We ran DD-PBE0 on HSE06 geometries on the Sc_Hf-W_Hf associate in m-hafnium(IV) oxide (charge 0, spin 1/2, about C1 symmetry, nucleus: O with 1 W at 1.90 Å, 1 Hf at 2.10 Å and 1 Sc at 2.26 Å, 1.9 Å from the atom with the most spin) and found that its a_iso(¹⁷O) is 0.50 MHz, its ¹⁷O dipolar hyperfine coupling T (A∥ = a_iso + 2T) is -6.29 MHz, its ¹⁷O quadrupole coupling constant is -2.69 MHz and its Voronoi spin population of the atom is 0.036 electrons.
We ran PBEsol on HSE06 geometries on Ge on Al's site next to N on O's site in alpha-Al2O3 (space group R-3c) (charge +1, spin 1/2, about C1 symmetry, nucleus: O with 3 Al at 1.89 to 2.01 Å and 1 Ge at 1.96 Å, 2.69 Å from the atom with the most spin) and found that its a_iso(¹⁷O) is -1.18 MHz, its ¹⁷O dipolar hyperfine coupling T (A∥ = a_iso + 2T) is -4.68 MHz, its ¹⁷O quadrupole coupling constant is 2.67 MHz and its Voronoi spin population of the atom is 0.026 electrons.
We ran DD-PBE0 on HSE06 geometries on the Nb_Zr-H_i associate in monoclinic zirconium(IV) oxide (charge +1, spin 1/2, about C1 symmetry, nucleus: O with 1 Nb at 2.08 Å and 3 Zr at 2.17 to 2.27 Å, 2.08 Å from the atom with the most spin) and found that its a_iso(¹⁷O) is -0.51 MHz, its ¹⁷O dipolar hyperfine coupling T (A∥ = a_iso + 2T) is -6.64 MHz, its ¹⁷O quadrupole coupling constant is -1.28 MHz and its Voronoi spin population of the atom is 0.049 electrons.
We ran HSE06 hybrid DFT on the Sc_Hf-Ti_Hf associate in hafnium zirconate (space group Pc, #7) (polar orthorhombic phase, Hf and Zr in alternate (001) planes, charge 0, spin 1/2, about C1 symmetry, nucleus: O with 1 Ti at 1.86 Å, 1 Zr at 2.26 Å and 1 Hf at 2.41 Å, 2.4 Å from the atom with the most spin) (remark: a lower, rearranged state exists) and found that its a_iso(¹⁷O) is -26.0 MHz, its ¹⁷O dipolar hyperfine coupling T (A∥ = a_iso + 2T) is -27.1 MHz, its Voronoi spin population of the atom is 0.164 electrons, its PAW-sphere s spin population of the atom is 0.004 electrons and its p-orbital spin population in the atom's PAW sphere is 0.145 electrons.